Calculated properties

Crystal, Symmetry, Method, Result
MnFe₂Co, P6̄m2, PET-OMat-S (machine-learned potential), bulk modulus 198 GPa
NbCr₂RuC₂, P4mm, GGA-PBEsol, density of states within about 0.4 eV of the Fermi level 0.729 states/eV per atom; spin polarisation near the Fermi level -11.55 %; largest spin moment on one atom 0.490 μB